Computed values

With GGA-PBEsol, we obtain for BaCdTiSe4 [P21/m] an average distance d_avg from Cd to the 6 nearest atoms of 2.853 angstrom.
With HSE06, we obtain for thortveitite-type V2Cd2O7 an average distance d_avg from Cd to the 6 nearest atoms of 2.320 angstrom.
With HSE06, we obtain for CdSbTe2Cl [C2/m] an average distance d_avg from Cd to the 6 nearest atoms of 2.908 angstrom.